Calculated properties

Compound, Case, Functional, Remark, Initial-state In 1s core-level binding energy shift relative to the In average in the defect-free film [eV], Initial-state ΔBE(In 1s) vs. the same atom without the defect [eV]
amorphous indium gallium zinc oxide with an atomic ratio of In:Ga:Zn = 2:3:1, "In atom (bonded to 6 O; to 5 O without the defect; 2.61 Å from the defect) at interstitial H (charge -1; as a hydroxyl; nearest metals Ga at 2.3 Å, Zn at 2.5 Å, In at 2.6 Å, Ga at 3.1 Å and In at 3.1 Å)", r2SCAN, "not checked against measurements; a learned potential made the glass; metals trap two of the electrons, and in HSE06 such forms are almost never as stable as charge +1; includes a lasting rearrangement of the glass; without the cell's charged background, about 0.2 eV higher per unit of positive charge; with the core hole its sign may differ", 0.23, 0.03
amorphous indium gallium zinc oxide with an atomic ratio of In:Ga:Zn = 1:2:1, "In atom (bonded to 6 O; 3.96 Å from the defect) at interstitial H (charge -1; as H on metal; nearest metals Ga at 1.6 Å, Ga at 1.8 Å, Ga at 2.8 Å, In at 3.0 Å and Ga at 3.2 Å)", r2SCAN, "not checked against measurements; a learned potential made the glass; usually not the lowest form at this charge; without the cell's charged background, about 0.2 eV higher per unit of positive charge; with the core hole its sign may differ", 0.19, -0.16